Computed values

α-Al₂O₃ [#167], interstitial Ni atom, charge +3, spin 1/2, about Ci symmetry, nucleus: O with 4 Al at 1.84 to 1.99 Å, 4.63 Å from the atom with the most spin, mean of 2 alike / PBEsol on HSE06 geometries / isotropic ¹⁷O hyperfine coupling a: -1.91 MHz / axial ¹⁷O hyperfine coupling b (A∥ = a + 2b): -1.14 MHz / quadrupole coupling eQVzz/h of ¹⁷O: 2.22 MHz / net spin on the atom (in its Voronoi cell): 0.006 electrons
monoclinic ZrO₂ [#14], complex formed by an interstitial H atom and a Nb-for-Zr substitution, charge +1, spin 1/2, about C1 symmetry, nucleus: O with 1 H at 1.93 Å, 1 Nb at 2.05 Å and 2 Zr at 2.10 to 2.16 Å, 2.05 Å from the atom with the most spin / PBEsol on HSE06 geometries / isotropic ¹⁷O hyperfine coupling a: 3.69 MHz / axial ¹⁷O hyperfine coupling b (A∥ = a + 2b): -3.10 MHz / quadrupole coupling eQVzz/h of ¹⁷O: -1.46 MHz / net spin on the atom (in its Voronoi cell): 0.032 electrons
monoclinic HfO2 [P21/c], Ti on Hf's site next to interstitial N, charge +2, spin 1/2, about C1 symmetry, nucleus: O with 4 Hf at 2.08 to 2.26 Å, 2.46 Å from the atom with the most spin / r²SCAN on HSE06 geometries (remark: in a test radical the isotropic part was over 25% off the all-electron value) / isotropic ¹⁷O hyperfine coupling a: -11.2 MHz / axial ¹⁷O hyperfine coupling b (A∥ = a + 2b): -3.08 MHz